Calculations on tetragonal AlTlSb<sub>2</sub> [P-4m2, No. 115] (+1.5% [100]/[001] shear strain) with PBEsol (remark: without LO-TO splitting) yield a highest phonon wavenumber at q = 0 (without LO–TO splitting) of 290 cm^-1.